Simulation summary

| formula | space group | case | functional | remark | result |
|---|---|---|---|---|---|
| CaMgSn6 | P4/mmm | neutral Ca-on-Mg antisite defect, 32-atom cell, from the pure elements | HSE06 | doubtful: it includes the strain energy of another functional's geometry | defect formation energy -1.68 eV |
| CaIr2O6(11-20) surface | P-31m | 5.2 Å film | PBEsol | doubtful | work function 5.62 eV |
| TaNbWMo3 | P2_1/m | - | vdW-DF2 | - | density of states within about 0.4 eV of the Fermi level 0.543 states/eV per atom |
| CoFeNiO4 | Imma | neutral O vacancy (next to 1 Co, 1 Fe and 2 Ni), 28-atom cell | PBEsol | doubtful | density of states within about 0.4 eV of the Fermi level 0.474 states/eV per atom; spin polarisation near the Fermi level -38.79 %; net spin moment of the cell 12 μB; largest spin moment on one atom 3.267 μB |